DFT results

When unstrained SnO2 (P42/mnm) is measured, the band gap is 3.6 eV (0 K). At the GW (G₀W₀@r²SCAN) level, rutile SnO2 in P42/mnm (+3.6% uniaxial strain along [001]) shows a calculated direct gap E_g,dir of 2.614 eV.